Calculated properties

Within PBEsol on HSE06 geometries, Si on Al's site next to interstitial N in wurtzite AlN [P63mc] (charge -1, spin 1/2, about C1 symmetry, nucleus: Al with 4 N at 1.89 to 1.91 Å, 2.69 Å from the atom with the most spin) (remark: this charge is never the stable one) is found to have a ²⁷Al CQ of -1.41 MHz and an integrated spin magnetization in the atom's Voronoi volume of 0.083 electrons.
Nb_Hf-doped HfS2 (P-3m1) at 4.17% site fraction, 6.2×10²⁰ Nb/cm³ (bulk layered crystal, periodic array of neutral dopants, at the undoped r2SCAN+rVV10 lattice, site symmetry 2/m, no spin-orbit coupling) was studied in TASK on r2SCAN+rVV10 geometries (remark: not checked against measurements; another form is close in energy, and other methods may prefer it; the conduction band edge is ill-defined), where its dopant-induced energy shift of the lowest level arising from conduction-band-edge splitting in the majority-spin channel equals -0.474 eV, its spectral weight of the lowest level arising from conduction-band-edge splitting in the majority-spin channel equals 22 %, its ΔE on doping (2nd-lowest sublevel of the split CB edge, majority spin) equals 0.066 eV and its spectral weight of the second-lowest CBM-derived level (majority spin) equals 54 %.
Within LAK + Landauer transport, Mg on Ti sites of the (131) twin boundary in the C54 polymorph of TiSi2 (2.74 solute atoms per nm², axes named a < b < c) (remark: the same calculation in r2SCAN missed its lab check on pure metals' clean boundaries; may not be converged) is found to have an additional specific resistance due to the solute of 0.13 fΩ m², an areal resistance of 2.04 fΩ m², a 1 − T̄ (T̄ = mean electron transmission probability) of 56.2 % and an area-normalised Landauer conductance, G/A of 0.2753 ×10¹⁵ S/m².
Interstitial N in TiB2 [P6/mmm] (another low site, N next to 2 B and 3 Ti, 1.61 Å from the nearest ideal B site) was studied in r2SCAN meta-GGA, where its lowest of the three local vibrational mode energies of N (host atoms fixed) equals 85 meV, its N LVM energy (middle of 3 modes, fixed host) equals 85 meV and its vibrational quantum hν of N in a rigid host (stiffest of three modes) equals 92 meV.
Within rev-vdW-DF2//r2SCAN+rVV10, the etch step (*N)2(*NH)SiF + HF(g) + HF(g) → (*N)2SiF2 + *NH2 + HF(g) (HF breaking the Si-N back bond (to *NH), with a second HF as the proton's relay) on amorphous Si3N4 with 4.3 NH2 and 4.3 NH per nm² (at the Si that starts bonded to F at 1.61, N at 1.70, N at 1.78 and N at 1.82 Å, whose 1.70 Å bond breaks, 1.16 nm² cell) (remark: not checked against measurements; one patch of a glass that a learned potential made; one site of one small amorphous model; other bonds change too; the surface is metastable, as it has a lower form) is found to have an overall reaction energy at the best site identified (reactants and products both separated) of 1.08 eV.
interstitial H near the interface of Si3N4 on Si(111) (0.1 Å into the amorphous Si3N4 from interface 2, bonded to 1 N at charge +1, bonded to 1 Si at charge -1) was studied in HSE06 hybrid DFT (remark: one site in one model; shallow levels aren't counted), where its stable defect charge at EF − EV = 0, with EV that of Si equals 1 e and its stable charge q with the Fermi energy at the bottom of the Si conduction band equals -1 e.
Within CCSD(T)//ωB97X-D3(BJ), the gas-phase protolysis Ti(OH)3Cl + H2O → Ti(OH)4 + HCl (remark: the same calculation in ωB97M-V missed its lab check on activation energies; the saddle lies below the separated products; its basis overbinds saddles with such heavy atoms, so the barrier is probably too low) is found to have an enthalpy barrier at 298 K with respect to the free reactants on the singlet potential energy surface of 23.2 kJ/mol.
aqueous peracetic acid with HF oxidizing the Ge-Ge bond of the germanium model cluster GeH(GeH3)(OH)-GeH3 (3 additional explicit water molecules, 1 M preassociated etchant, stepwise oxidation) was studied in r2SCAN-D4/SMD//B3LYP-D4 (remark: this method missed its lab check; the vibrations don't confirm a saddle), where its ΔG‡(TS1) vs. separated reactants (Ge–O formation + H transfer, 25 °C) equals 44.6 kJ/mol.
The band of the rock of SiH2 bonded to C and Si (mixed with the motion of the slab's own bonds; Si-Si stretch of SiH2 bonded to C and Si; one mode per cell) at the reacting site after the step SiH3CH3(g) → SiH2CH3* + H* (at the two atoms of one dimer (bare Si and bare Si)) on clean 2×1-reconstructed Si0.5Ge0.5(001) surface (supercell cross-section 2.5 nm²) was studied in DFT (PBEsol) (remark: the product may have lower forms), where its wave number (harmonic) equals 427 cm⁻¹.
A complex of a substitutional B impurity at the Be site and H at an interstitial site in wurtzite beryllia (ground-state configuration in each charge state) was studied in HSE06 hybrid DFT (remark: the pair may not be bound; not checked against measurements), where its formation energy relative to the unstrained crystal at -1.5% hydrostatic volume strain, charge +2, Fermi energy at the valence band edge equals 71 meV, its formation energy relative to the unstrained crystal at +1.5% hydrostatic volume strain, charge +2, Fermi energy at the valence band edge equals -74 meV, its E_form(ε_biax = -2%) − E_form(ε_biax = 0), (001) plane, q = +2, EF = EV equals 136 meV, its E_form(ε_biax = +2%) − E_form(ε_biax = 0), (001) plane, q = +2, EF = EV equals 65 meV, its formation energy at -1% strain under [100] uniaxial stress relative to the unstrained crystal, charge state +2, energetically most favourable orientation, Fermi level at the valence band maximum equals 9 meV and its formation energy at +1% strain under [100] uniaxial stress relative to the unstrained crystal, charge state +2, energetically most favourable orientation, Fermi level at the valence band maximum equals 14 meV.
the splitting of surface-bound AlH(CH3)2 into surface-bound Al(CH3)2 and H on the Al/Sc-terminated (111) face of Al3Sc already carrying 8.6 CH3 adsorbates per square nanometer (cell cross-section 1.16 nm^2) was studied in harmonic transition-state theory on RPBE//rev-vdW-DF2, where its log10(k1/s⁻¹), forward step, T = 200 °C equals -3.3, its log10(k1/s⁻¹), forward step, T = 300 °C equals -0.7, its log10(k1/s⁻¹), forward step, T = 400 °C equals 1.2, its log₁₀(k_−1/s⁻¹), reverse step, per site with θ = 1 for each reacting adsorbate, T = 300 °C equals 3.7 and its log10 of the reactive sticking probability at 300 °C, assuming no blocking by the layer equals -18.3.
The reaction F* + SiF3* → SiF4 (ligand's removal by a reducing agent's fragment; following SiF4 → SiF3* + F*; the grafted Si is bonded to three W of the surface) on clean (110) surface of W (periodic surface cell, 1.13 nm²) was studied in r2SCAN+rVV10 (remark: the saddle covers only part of the step), where its R(Si-F) in the transition-state geometry, new bond equals 2.22 angstrom, its TS bond length r(Si–W), shortest of 3 bonds broken in the reaction equals 2.76 angstrom, its TS bond length r(Si–W), longest of 3 bonds broken in the reaction equals 4.49 angstrom, its TS bond length r(F–W), shortest of 4 bonds broken in the reaction equals 2.08 angstrom, its TS bond length r(F–W), longest of 4 bonds broken in the reaction equals 3.97 angstrom and its lower bound on the size of the imaginary frequency along the reaction coordinate at the TS equals 29 cm⁻¹.
the gas-phase dissociation SbCl3(OMe2)⁺ → SbCl3 + Me2O⁺ was studied in ωB97M-V//ωB97X-D3(BJ) (remark: not checked against measurements), where its dissociation energy at 0 K equals 0.81 eV.
The reaction AlCl3(CO)2* + 3 H* (on O) → Al vacancy holding 3 H + AlCl3(CO)2(g) at a top Al atom (originally bonded to 3 O) on clean α-Al2O3(0001) surface (1.37 nm^2 surface supercell) was studied in ωB97M-V//r2SCAN+rVV10 (remark: not checked against measurements; a state may be metastable; the last uptake includes an O atom's return to its site), where its energy change on desorption of the etch product equals 2.72 eV.
the reaction Ru(Me-amd)2(CO)2* → Ru(Me-amd)2(CO)* + CO* on Ru(10-15) precovered with 11.8 H per nm² (1.69 nm² cell, Me-amd: N,N'-dimethylacetamidinate) was studied in rev-vdW-DF2 (remark: this method missed its lab check on clean surfaces' barriers; an adsorbed state may be short-lived; DFT didn't follow the whole path), where its ETS − EIS, with the adsorbed reactant as initial state equals 0.45 eV.
the first intermediate in the aqueous cleavage of the Ti-N bond of Ti(OH)3-NHTi(OH)3 (a cluster model of the oxidised surface of a nitride of Ti) by oxalic acid (3 further explicit waters, etchant at 1 mol/L, a path on which the metal first binds the new group; at this point: with the bond whole and a new group other than water on the metal) was studied in ωB97M-V/SMD//B3LYP-D4, where its WBI(Ti–N_leaving) equals 0.46.
An ordered monolayer of the phosphonic acid C2H7O3P (R-PO(OH)2 → RPO3H* + ½ H2, R = ethyl) on (111) face of bare platinum (molecules packed at 3.75 per nm², 1 to a cell) was studied in r2SCAN+rVV10 on rev-vdW-DF2 geometries (remark: this kind of calculation missed its lab check; such changes were mostly too negative), where its change in work function after coating (Δφ) equals -1.74 eV.
A complex of a Ga-on-Zn antisite and interstitial O in IGZO [No. 10] (ordered cations, spin moment of 1 μB in the 0 charge state and 0 μB in the -1 charge state) was studied in HISS (remark: one charge is never the lowest (negative U); such values missed their lab check), where its vertical electron photoionization energy of the defect in charge state -1 equals 3.34 eV and its vertical emission energy for radiative hole capture at charge state -1 equals 0.71 eV.
a single Bi adatom at an A step (with a square microfacet) of Os(0001) was studied in r2SCAN+rVV10 (remark: this method missed its lab check on metal adatoms), where its Ead at the lower side of the step edge (isolated-atom reference, negative = stable) equals -5.378 eV.
Within r2SCAN on HSE06 geometries, Zn on In's site next to Zr on In's site in bixbyite In2O3 [Ia-3] (charge +1, spin 1/2, on the In site with 6 O at a mean 2.19 Å and the In site with 6 O at a mean 2.19 Å, about C1 symmetry, nucleus: Zr with 6 O at 2.06 to 2.19 Å, part of the defect, 6.17 Å from the atom with the most spin) is found to have a CQ(⁹¹Zr) of 32.8 MHz and an integrated spin magnetization in the atom's Voronoi volume of 0.000 electrons.
Within RPBE ΔSCF on r2SCAN+rVV10 geometries, a C atom (in C2H5; bonded to 3 H and C) of the adsorbed product of the step ZnEt2 → ZnEt* + Et* on clean (110) surface of copper (coverage 0.93 × 10¹⁴ cm⁻²) (remark: not checked against measurements; the product may have lower forms) is found to have a C 1s CLS (reference: C bonded to 3 H and C in gas-phase Et2Zn, work function φ of the adsorbate-free surface added) of -1.84 eV.
Within LAK ΔSCF on r2SCAN geometries, a Ga atom (neighbours O at 1.82, 1.86 and 1.87 Å; H at 1.59 Å; nearest metal Zn at 3.11 Å; 1.59 Å from the defect) at interstitial H (charge -1; as H on metal; nearest metals Ga at 1.6 Å, Zn at 1.8 Å, Ga at 2.8 Å, Ga at 2.9 Å and In at 3.1 Å) in amorphous indium gallium zinc oxide with an atomic ratio of In:Ga:Zn = 1:4:1 (remark: not checked against measurements; a learned potential made the glass; usually not the lowest form at this charge; includes a lasting rearrangement of the glass; without the cell's charged background, about 0.2 eV higher per unit of positive charge) is found to have a Ga 2p binding energy relative to the average for gallium in the defect-free film of -0.47 eV.
A P-on-In antisite in ZB indium(III) phosphide (spin magnetic moments of 1 and 0 μB in charge states +1 and 0, respectively, metastable in charge state 0) was studied in DD-r2SCAN (remark: such values missed their lab check), where its reorganization energy in charge state +1, from the optimized geometry of charge state 0 equals 0.21 eV, its electron–phonon coupling strength (Huang–Rhys factor) in charge state +1, from the geometry of charge state 0 equals 14, its effective phonon energy ħΩ in charge state +1, along the +1/0 configuration coordinate equals 14 meV, its reorganization energy in charge state 0, from the optimized geometry of charge state +1 equals 0.21 eV, its electron–phonon coupling strength (Huang–Rhys factor) in charge state 0, from the geometry of charge state +1 equals 13 and its effective phonon energy ħΩ in charge state 0, along the +1/0 configuration coordinate equals 14 meV.
Within PBE0-D3(BJ)/SMD//B3LYP-D4, the aqueous cleavage of the Si-Ge bond of Si(OH)2F-GeH3 (a cluster model of SiGe) by HF (3 further explicit waters, etchant at 1 mol/L, associative path) (remark: this method missed its lab check; the change with temperature is unreliable; ωB97M-V's barriers for Ge and SiGe are far above those from measured etch rates) is found to have a base-10 logarithm of the per-bond Eyring rate in s⁻¹ at 80 °C and an etchant concentration of 1 mol L⁻¹ of 2.2.
the gas-phase protolysis SiF4 + CH3CH(CH3)OH → SiF3OCH(CH3)2 + HF was studied in ωB97M-V//ωB97X-D3(BJ), where its enthalpy of reaction at 298 K equals 22.9 kJ/mol, its Gibbs free energy of reaction at 100 °C and 1 bar equals 29.0 kJ/mol, its Gibbs free energy of reaction at 200 °C and 1 bar equals 31.2 kJ/mol, its Gibbs free energy of reaction at 300 °C and 1 bar equals 33.4 kJ/mol and its Gibbs free energy of reaction at 400 °C and 1 bar equals 35.5 kJ/mol.
CH2CH2OH adsorbed on Ir(111) precovered with 1.9 hfac per nm² (1.61 nm² cell, hfac: hexafluoroacetylacetonate) was studied in RPBE//rev-vdW-DF2 (remark: the same calculation in rev-vdW-DF2 missed its lab check on clean surfaces), where its formation energy relative to CH4(g), H2O(g) and H2(g) equals 3.29 eV.
A complex of a substitutional Ge impurity at the Y site and H at an interstitial site in cubic yttria [No. 206] (charge -1, spin 1/2, on the Y site with 6 O at a mean 2.28 Å, about C1 symmetry, nucleus: O with 1 Ge at 1.92 Å and 3 Y at 2.23 to 2.39 Å, 1.92 Å from the atom with the most spin) was studied in DD-PBE0 on HSE06 geometries (remark: this charge is never the stable one), where its ¹⁷O A_iso equals -3.33 MHz, its axial component of the ¹⁷O hyperfine tensor, (A∥ − A_iso)/2 equals -7.88 MHz, its ¹⁷O quadrupole coupling constant equals -2.28 MHz and its integrated spin magnetization in the atom's Voronoi volume equals 0.054 electrons.
the gas-phase insertion Mo((CH3)3CN)2Cl2 + SiF2 → Mo((CH3)3CN)2(SiClF2)Cl was studied in PW6B95-D3(BJ)//ωB97X-D3(BJ) (remark: the same calculation in ωB97M-V missed its lab check on transition metals' reaction enthalpies), where its enthalpy of reaction at 298 K equals -153.4 kJ/mol.
An In atom (with a share of the trapped electrons; neighbours O at 2.10, 2.20 and 2.21 Å; nearest metal Ga at 2.74 Å; 2.1 Å from the defect) at an O vacancy holding one H (charge -1; as H on metal; the missing O was bonded to 2 In and 2 Ga; nearest metals Ga at 1.6 Å, In at 2.1 Å, Ga at 2.2 Å, In at 2.8 Å and Zn at 3.4 Å) in amorphous indium gallium zinc oxide with an atomic ratio of In:Ga:Zn = 3:2:1 was studied in r2SCAN meta-GGA (remark: not checked against measurements; a learned potential made the glass; it may ionize in a larger cell; metals trap two of the electrons, and in HSE06 such forms are almost never as stable as charge +1; without the cell's charged background, about 0.2 eV higher per unit of positive charge; with the core hole its sign may differ), where its In 1s binding energy shift in the initial-state approximation, relative to the In mean in the pristine film equals 0.25 eV and its ΔEB(In 1s, initial state) with respect to the same site in the defect-free cell equals -0.15 eV.
an N vacancy near the interface of Al2SiO5 on GaN(0001) (3.5 Å into the GaN from interface 2, the N face, (000-1), of GaN against Al2SiO5, at a site bonded to 4 Ga) was studied in TASK (remark: one site in one model; a metastable level in HSE06; not converged with the cell's size; an unsure charge correction; the same calculation in HSE06 missed its lab check), where its thermodynamic charge-state transition energy (+3/+2) from the valence band top of GaN equals 1.06 eV and its thermodynamic charge-state transition energy (+2/+1) from the valence band top of GaN equals 0.62 eV.
Within r2SCAN+rVV10, a C atom (bonded to O and 2 C, and to Ta of the surface) of intact adsorbed acetylacetone (enol) on clean (110) surface of tantalum (coverage 0.81 × 10¹⁴ cm⁻²) is found to have a C-O bond distance of 1.47 angstrom, a lower end of the C–C bond-length range of 1.47 angstrom, a length of the longest carbon–carbon bond of 1.50 angstrom, a d(C–Ta_surf) of 2.30 angstrom and a height relative to the topmost heavy atom of the surface before adsorption of 2.2 angstrom.
Vacancy-mediated migration of Zn in AlIr [No. 221] (on the Ir sublattice, in a pair with one Ir vacancy) was studied in RPBE on r2SCAN geometries (remark: not checked against measurements), where its solute–vacancy binding energy (positive = attractive) equals 0.01 eV.